Calculated properties

CsK3Si2As4 (No. 12)
functional: r2SCAN+rVV10
net magnetic moment μ: 0.00 Bohr magnetons per atom

zinc chloride (No. 137)
functional: r2SCAN+rVV10
net magnetic moment μ: 0.00 Bohr magnetons per atom

TlGa3(BO3)4 (P2/c)
functional: r2SCAN+rVV10
net magnetic moment μ: 0.00 Bohr magnetons per atom

CdZnSn2O6 (No. 148)
functional: DFT-r2SCAN
net magnetic moment μ: 0.00 Bohr magnetons per atom

KTa9Nb4Bi2 (P4/nmm)
functional: DFT-r2SCAN
net magnetic moment μ: 0.00 Bohr magnetons per atom

Sr2ZnScAsO3 (No. 129)
functional: DFT-r2SCAN
net magnetic moment μ: 0.00 Bohr magnetons per atom

Y2CoOs3Si4 (No. 21)
functional: DFT-r2SCAN
net magnetic moment μ: 0.00 Bohr magnetons per atom

Sr6Mn2Fe2O13 (No. 123)
functional: DFT-r2SCAN
net magnetic moment μ: 0.00 Bohr magnetons per atom

InHf2GeTe2 (No. 115)
functional: r2SCAN+rVV10
net magnetic moment μ: 0.00 Bohr magnetons per atom

silver metaphosphate (No. 15)
functional: DFT-r2SCAN
net magnetic moment μ: 0.00 Bohr magnetons per atom

NaCa14Ru(O2)16 (No. 44)
functional: DFT-r2SCAN
remark: the magnetic order is undecided
net magnetic moment μ: 0.06 Bohr magnetons per atom

FeTiMo15S31 (P1)
functional: DFT-r2SCAN
remark: the magnetic order is undecided
net magnetic moment μ: 0.06 Bohr magnetons per atom

MoSiAs (No. 62)
functional: DFT (LDA)
net magnetic moment μ: 0.00 Bohr magnetons per atom

KLaNiWO6 (P21/m)
functional: DFT-HSE06
net magnetic moment μ: 0.00 Bohr magnetons per atom

Al4B6O15 (P21)
functional: r2SCAN+rVV10
net magnetic moment μ: 0.00 Bohr magnetons per atom

BaNbCN (No. 129)
functional: DFT-PBEsol
net magnetic moment μ: 0.00 Bohr magnetons per atom

ScGaAl2O6 (Pna21)
functional: DFT-r2SCAN
net magnetic moment μ: 0.00 Bohr magnetons per atom

low-temperature phase MnBi (P63/mmc)
functional: r2SCAN+rVV10
net magnetic moment μ: 1.95 Bohr magnetons per atom
experiment: saturation moment per atom 1.98 μB (0 K)

CuGa2O3(OH) (No. 14)
functional: r2SCAN+D4
net magnetic moment μ: 0.00 Bohr magnetons per atom

K2SeCl4 (No. 139)
functional: r2SCAN+rVV10
net magnetic moment μ: 0.00 Bohr magnetons per atom

(NH4)2ThW6(S2)6(S6)S2Br14 (R-3)
functional: HSE06+D3
net magnetic moment μ: 0.00 Bohr magnetons per atom

Gd2Bi4O9 (No. 72)
functional: DFT-r2SCAN
net magnetic moment μ: 0.00 Bohr magnetons per atom

Ni4RuAlTe2 (No. 139)
functional: DFT-r2SCAN
remark: the magnetic order is undecided
net magnetic moment μ: 0.00 Bohr magnetons per atom

wurtzite zinc sulfide
functional: DFT-HSE06
net magnetic moment μ: 0.00 Bohr magnetons per atom

K3Nb3O6(BO3)2 (No. 26)
functional: DFT-r2SCAN
net magnetic moment μ: 0.00 Bohr magnetons per atom

CsTaWN4 (No. 157)
functional: r2SCAN+rVV10
net magnetic moment μ: 0.00 Bohr magnetons per atom

LaPd4As2 (No. 136)
functional: DFT-r2SCAN
net magnetic moment μ: 0.00 Bohr magnetons per atom

Cu3Ga4Se8 (P1)
functional: r2SCAN+rVV10
net magnetic moment μ: 0.00 Bohr magnetons per atom

Tl12Ru12O41 (No. 119)
functional: DFT-r2SCAN
remark: the magnetic order is undecided
net magnetic moment μ: 0.00 Bohr magnetons per atom

BBO (No. 97)
functional: DFT-r2SCAN
net magnetic moment μ: 0.00 Bohr magnetons per atom

NaGdCl4 (No. 2)
functional: DFT-r2SCAN
remark: the magnetic order is undecided
net magnetic moment μ: 1.17 Bohr magnetons per atom

ThPdAuSi2 (No. 119)
functional: DFT-r2SCAN
net magnetic moment μ: 0.00 Bohr magnetons per atom